DFT results

| compound | case | method | remark | Arrhenius activation energy of the forward reaction (250 °C) [eV] | log10 of the rate constant of the forward reaction in s⁻¹ (250 °C) | log10 of the reverse rate constant in s⁻¹ (250 °C) |
|---|---|---|---|---|---|---|
| amorphous Ta$_{2}$O$_{5}$ with 4.7×10¹⁴ OH/cm² | reaction AcOH* → AcOH at a full inhibitor layer of acetic acid (bound by AcOH + OH* → C2H3O2* + H2O; 3.9 per nm²), in-plane cell area 1.27 nm² | transition-state theory on ωB97M-V//r²SCAN+rVV10 | r2SCAN+rVV10 missed its lab check on layers' densities and losses; an unconfirmed saddle; one patch of a glass that a learned potential made; the saddle may be that of another motion; the slab has a lower form; with estimated vibrations | 1.05 | 3.3 | 4.5 |